Calculated properties

* EuB3O6 (C2/c): r²SCAN electrons per atom (filled shells, Eu 5d) 1.1, band centre from the valence band top (filled shells, Eu 5d) -3.49 eV, electrons per atom (filled shells, Eu 4f) 6.2, band centre from the valence band top (filled shells, Eu 4f) -1.40 eV, electrons per atom (filled shells, B 2p) 1.1, band centre from the valence band top (filled shells, B 2p) -5.76 eV